Formula	Space group	Functional	Result
Rh-Pt-Cu compound RhPt2Cu	#123	r²SCAN	net magnetic moment μ 0.46 μB/atom
Sc-Ru-Pd compound Sc6RuPd2	#189	r²SCAN	density 5.31 g cm⁻³; cohesive energy Ec 4.85 eV/atom; D(EF) 1.547 per eV per atom